Computed values

At the r2SCAN meta-GGA level, Fe4PtPd2Ni3 (space group P4mm) shows a lowest ω_opt(Γ) (< 0 if imaginary) of 48.13 1/cm.

At the PET-OMat-S (machine-learned potential) level, Bi₂CuFeAg₂O₈ (space group P-4) shows a lowest ω_opt(Γ) (< 0 if imaginary) of -136.7 1/cm.

According to DFT (PBEsol), Ta₄VTi₅ intermetallic (space group P4/mmm) has a lowest ω_opt(Γ) (< 0 if imaginary) of 37.17 1/cm.

According to SevenNet-l3i5 (machine-learned potential), the chromium silicide Cr₅Si (space group Cmmm) has a lowest ω_opt(Γ) (< 0 if imaginary) of 112.5 1/cm.

At the DFT-LDA level, CS₂ (space group P4₂/mnm) shows a lowest ω_opt(Γ) (< 0 if imaginary) of 51.89 1/cm.

At the SevenNet-0 (machine-learned potential) level, Ni₃AuIn₅Sn₃ intermetallic (space group Cm) shows a lowest ω_opt(Γ) (< 0 if imaginary) of 47.38 1/cm.

At the SevenNet-0 (machine-learned potential) level, Pb₂Li₄S₅O (space group Cm) shows a lowest ω_opt(Γ) (< 0 if imaginary) of 29.39 1/cm.

At the DFT (PBEsol) level, Zr₃Ga₃Al₂ intermetallic (space group Pmmm) shows a lowest ω_opt(Γ) (< 0 if imaginary) of 91.34 1/cm.

According to r2SCAN meta-GGA, nickeline (NiAs) (space group P6₃/mmc) has a lowest ω_opt(Γ) (< 0 if imaginary) of 118.3 1/cm.

At the DFT (PBEsol) level, PbCaC₂O₆ (space group R-3) shows a lowest ω_opt(Γ) (< 0 if imaginary) of 46.26 1/cm.

According to HSE06+D3, tetragonal CHN (under 1 GPa pressure) has a lowest ω_opt(Γ) (< 0 if imaginary) of 233.2 1/cm.

At the SevenNet-l3i5 (machine-learned potential) level, Cd₃In intermetallic (space group Pm-3m) ((001) plane strained biaxially by +0.8%) shows a lowest ω_opt(Γ) (< 0 if imaginary) of 15.37 1/cm.

At the DFT (PBEsol) level, Ru₈Cu intermetallic (space group I4/mmm) shows a lowest ω_opt(Γ) (< 0 if imaginary) of 143.4 1/cm.

At the rVV10 level, CO2 (space group Pbcn) (-2.25% biaxial strain in the (100) plane) shows a lowest ω_opt(Γ) (< 0 if imaginary) of -26.24 1/cm.

At the r2SCAN meta-GGA level, C12H30I4N2 (space group C2/m) (at 3 GPa) shows a lowest ω_opt(Γ) (< 0 if imaginary) of 22.07 1/cm, a direction-averaged optical dielectric constant of 3.748 and a zero-frequency electronic refractive index (directional average) of 1.936.

At the PET-MAD-S 1.6 (machine-learned potential) level, the yttrium sodium lead sulfide YNaPb₂S₄ (space group P2/m) shows a lowest ω_opt(Γ) (< 0 if imaginary) of 14.55 1/cm.

At the HSE06 hybrid DFT level, SrEu3Mg4 (space group P4/mmm) shows a lowest ω_opt(Γ) (< 0 if imaginary) of 35.75 1/cm.

At the Stillinger-Weber (force field) level, Cd2Zn2SeTe3 (space group Fmm2) shows a lowest ω_opt(Γ) (< 0 if imaginary) of 77.90 1/cm.

At the MACE-MPA-0 (machine-learned potential) level, BeCaTe2 (space group I-42d) shows a lowest ω_opt(Γ) (< 0 if imaginary) of 41.05 1/cm.

At the r2SCAN meta-GGA level, Ag₈InSn₂ intermetallic (space group C2/m) shows a lowest ω_opt(Γ) (< 0 if imaginary) of 50.60 1/cm.

At the SevenNet-0 (machine-learned potential) level, AgCuS (space group Cmcm) (-3% biaxial strain in the (001) plane) shows a lowest ω_opt(Γ) (< 0 if imaginary) of 26.60 1/cm.

According to DFT-LDA, CuPt-ordered GaP₀.₅As₀.₅ (space group R3m) (under 1 GPa pressure) has a lowest ω_opt(Γ) (< 0 if imaginary) of 68.19 1/cm.

At the SevenNet-l3i5 (machine-learned potential) level, Sr₂Ni₃ intermetallic (space group P-3m1) shows a lowest ω_opt(Γ) (< 0 if imaginary) of 54.66 1/cm.

At the EAM (force field) level, FeNi₃Ag intermetallic (space group Cmcm) shows a lowest ω_opt(Γ) (< 0 if imaginary) of 83.47 1/cm.

According to PET-OMat-S (machine-learned potential), NaLi₂AcBi₂ intermetallic (space group P-3m1) has a lowest ω_opt(Γ) (< 0 if imaginary) of 62.35 1/cm.

According to r²SCAN+D3(BJ), C₇H₁₀O₅ (space group P2₁) has a lowest ω_opt(Γ) (< 0 if imaginary) of 47.31 1/cm.

According to PET-OMat-S (machine-learned potential), VCd12 (space group Im-3) has a lowest ω_opt(Γ) (< 0 if imaginary) of 37.74 1/cm.

At the DFT (PBEsol) level, Cs₃SO₄F (space group I4/mcm) shows a lowest ω_opt(Γ) (< 0 if imaginary) of 25.19 1/cm.

According to r2SCAN meta-GGA, Ag3BrI2 (space group Imm2) has a lowest ω_opt(Γ) (< 0 if imaginary) of 19.40 1/cm.

At the PET-OMAD-S (machine-learned potential) level, BiSc₄TeSeS (space group P2/m) shows a lowest ω_opt(Γ) (< 0 if imaginary) of 54.03 1/cm.

According to PET-OMAD-S+D3(BJ) (machine-learned potential), KSrSb (space group P4/nmm) has a lowest ω_opt(Γ) (< 0 if imaginary) of 41.04 1/cm.

According to PET-MAD-S 1.6 (machine-learned potential), Nb₃ZnIn₂ intermetallic (space group P4/mmm) has a lowest ω_opt(Γ) (< 0 if imaginary) of 64.66 1/cm.